Si(100)-(2×1)-H phase with all dimers doubly occupied as H–Si–Si–H, band of the C-H stretch of CH2 bonded to C and N (the lower in wavenumber of 2 such; 2 modes per cell) at the reacting site after the step Si-H* + Hf(NEtMe)4 → Si-Hf(NEtMe)3* + HNEtMe, 1.2 nm² supercell by DFT (PBEsol) (remark: the product may have lower forms) -> intensity-weighted average harmonic wavenumber 2872 cm-1